WC run on BFeNi (No. 69), (110) surface plane, 7.1 Å thin film finished: near-Fermi-level density of states (DOS, window half-width ≈ 0.2 eV) = 0.822 states/eV per atom, spin polarization near the Fermi level = -36.93 %, max. atomic spin moment m_s = 2.682 μ_B
HSE03 run on GaInO₆Sc₂ (No. 146), neutral Sc monovacancy (site 1 of 2), 40 atoms/cell finished: calculated largest energy gap near the Fermi level = 3.762 eV, calculated HOMO-LUMO gap = 0.445 eV, total magnetization of the cell = 3 μ_B, max. atomic spin moment m_s = 0.618 μ_B
GGA-PBE run on IrRu (No. 187), (11-20) surface plane, 5.5 Å thin film finished: E_vac − E_F = 4.73 eV
GGA-PBE run on PPbSY (No. 123), (110) surface plane, 8.7 Å thin film finished: ionisation energy = 3.18 eV